Computed values

Crystal & Symmetry & Case & Functional & Remark & Result \\
\hline
hexagonal gallium mononitride & - & beryllium atom occupying a gallium lattice site neighboring a gallium vacancy, net spin moment: 2 μB for charge -2, 1 μB for charge -3 & r²SCAN & the pair isn't bound at some charges; such barriers missed their lab check, and real ones can be far lower & Marcus barrier for electron capture in charge state -2 0.05 eV \\
In-Ga-Zn oxide (amorphous, 1:2:1 metal atomic ratio) & - & O atom (bonded to 1 In, 1 Ga and 1 Zn at 1.81 to 2.11 Å) (the higher in coupling of 2 such), quenched structure 7, no defects & r2SCAN with semicore states & such values missed their lab check; a learned potential made the glass & C_Q(¹⁷O) 5.23 MHz \\
HfO$_2$(-111) (monoclinic, fluorinated, F coverage 18.3 nm⁻²) & - & O atom (bonded to C, and to Hf of the surface) of intact adsorbed EtCOOH, surface coverage 0.76 nm⁻² & r2SCAN ΔSCF on r2SCAN+rVV10 geometries & its lab check passed, but had no case like this; the surface is metastable, as it has a lower form; a bond of the surface opens & O 1s core ionization energy (relative to the vacuum level of the surface with no adsorbate, calibrated using one experimental peak) 539.21 eV; O 1s core-level shift with respect to the substrate line 1.37 eV; O 1s BE shift from the substrate line (initial-state part only) 0.21 eV; O 1s core-level shift from the substrate line (final-state part only) 1.16 eV \\
gaseous TiF(OH)3 & - & name: fluorotrihydroxotitanium & G0W0@ωB97X-D3(BJ)//ωB97X-D3(BJ) & not checked against measurements & vertical ionization energy from occupied level 1 (counted from the HOMO, degenerate levels as one) 12.3 eV; vertical ionization energy from occupied level 2 (counted from the HOMO, degenerate levels as one) 12.7 eV; vertical ionization energy from occupied level 3 (counted from the HOMO, degenerate levels as one) 13.1 eV; vertical ionization energy from occupied level 4 (counted from the HOMO, degenerate levels as one) 14.6 eV; vertical ionization energy from occupied level 5 (counted from the HOMO, degenerate levels as one) 15.1 eV; vertical ionization energy from occupied level 6 (counted from the HOMO, degenerate levels as one) 17.2 eV \\
adsorbate-free W(100) & - & one impact of a neutral 15 eV He atom, 0° off-normal, 0 K slab, initial line of flight 1.86 and 1.91 Å from two W atoms of the top layer, depth z positive into the slab from the outermost host atom & r2SCAN molecular dynamics & one trajectory, not a mean & distance from the projectile to the nearest atom at 253.9 fs 1.67 angstrom \\
a-Ga-Zn-O (cation ratio Ga:Zn = 5:1) & - & Ga atom (bonded to 5 O; 3.26 Å from the defect) at an O vacancy with one H 2.4 Å away (charge -1; as H on metal; the missing O was bonded to 2 Ga and 1 Zn; the metals nearest to the vacant site are Ga at 1.5 Å, Zn at 1.7 Å, Ga at 2.1 Å, Ga at 2.6 Å and Ga at 2.9 Å) & r²SCAN & such values missed their lab check; a learned potential made the glass; metals trap two of the electrons & ⁷¹Ga C_Q 19.4 MHz; electric field gradient asymmetry parameter 0.88 \\
rutile tin(IV) oxide & - & copper atom occupying a tin lattice site, charge 0, spin 3/2, about C2v symmetry, nucleus: Cu with 6 O at 1.92 to 2.08 Å, part of the defect and with the most spin & HSE06 & the ground state is unsure & local spin population from Voronoi analysis 1.093 electrons; atomic s spin population ρ$_s$ (PAW sphere) -0.008 electrons; atomic p spin population ρ$_p$ (PAW sphere) -0.011 electrons; integrated d spin density inside the atomic PAW sphere 1.119 electrons \\
fluorinated α-Al2O3(0001), with 15.3 bridging F per nm², then modified (O replaced by 2 F: 0.7 per nm²) & - & recoil ejection of F from the surface, outermost F atom with 1 F-Al bond to the surface, recoil along the outward surface normal, 1.37 nm² cell, 0 K & HSE06 on r2SCAN geometries & not checked against measurements & rigid dissociation energy for loss of neutral F (no atoms relaxed) 6.86 eV \\
IGZO & R3m, rhombohedral & lithium atom occupying a zinc lattice site, ordered cell, defect charge -1 & PBEsol & - & on-site force constant of Li along the softest direction 3.8 eV/Å²; intermediate principal on-site spring constant k$_{mid}$ of lithium 3.9 eV/Å²; on-site IFC of Li (stiffest axis) 3.9 eV/Å² \\
3C-carborundum & F-43m, cubic & zinc atom occupying a silicon lattice site, net spin moment: 2 μB for charge 0, 1 μB for charge -1 & r2SCAN + one-dimensional multiphonon theory with HSE06 coupling & the carrier changes its orbital on the way; from an extrapolated curve; other routes probably dominate; such values missed their lab check badly, and real capture can be far faster & direct nonradiative multiphonon hole capture cross section at T = 300 K, initial charge state -1 1.5e-15 cm² \\
pristine Cu(110) after an uptake of 8.4 S atoms nm⁻² & - & recoil ejection of S from the surface, momentum imparted along the outward normal to the topmost atom, S, held to the surface by 4 S-Cu bonds, 0.72 nm² surface cell at 0 K & PBEsol on r2SCAN geometries & the same calculation in r2SCAN missed its lab check on differences between elements' cohesive energies & rigid dissociation energy for loss of neutral S (no atoms relaxed) 5.33 eV \\
fluorinated anatase TiO$_2$(001) with 4.7 terminal F per nm², after replacement of 2.3 O per nm² by 2 F each & - & 1.28 nm² supercell & r2SCAN+rVV10 & a rebuilt layer, which a real surface needn't reach & avg. Bader partial charge prior to modification, surface Ti binding 1 added F 2.34 e; Q$_{Bader}$ (mean, after modification) of surface Ti bonded to 1 added F 2.40 e; initial mean bond distance to back-bonded O neighbours, intact bonds, for surface Ti that takes up 1 added F 1.939 angstrom; d$_{bb}$(Ti–O), mean over intact back bonds, after modification, surface Ti bonded to 1 added F 1.948 angstrom \\